Calculations on a two-dimensional crystal of WSSe (R3m) (4 layers) with PET-OMAD-S+D3(BJ) (machine-learned potential) yield a cleaving energy of 0.97 J m⁻². Calculations on a sheet of Ti2CO2 (I-4m2) (1 layer) with optB88-vdW yield a cleaving energy of 0.54 J m⁻².